DFT results

| compound | symmetry | theory | mean Bader charge (Co) [e] | mean Bader charge (C) [e] | mean Bader charge (N) [e] | mean Bader charge (H) [e] |
|---|---|---|---|---|---|---|
| C7H19CoN12 | P-1 | r2SCAN+rVV10 | 1.29 | 0.22 | -0.43 | 0.12 |